{"compound": "Sr2HfPbO6", "space_group": "P4/m", "method": "MACE-MPA-0+D3(BJ) (machine-learned potential)", "bulk modulus [GPa]": 139}
{"compound": "cubic perovskite O3PbSn", "method": "r2SCAN meta-GGA", "bulk modulus [GPa]": 171}